{"compound": "ferroelectric orthorhombic HfO2", "system": "vacancy-aluminum pair (V_O–Al_Hf), charge +2, spin 1/2, on the O site with 4 Hf at a mean 2.18 Å, about C1 symmetry, nucleus: Hf with 6 O at 2.00 to 2.20 Å, 3.24 Å from the atom with the most spin", "method": "HSE", "remark": "the electron may be partly the host's own; the isotropic part lacks core polarization", "isotropic ¹⁷⁷Hf hyperfine coupling a [MHz]": -4.07, "axial ¹⁷⁷Hf hyperfine coupling b (A∥ = a + 2b) [MHz]": -0.21}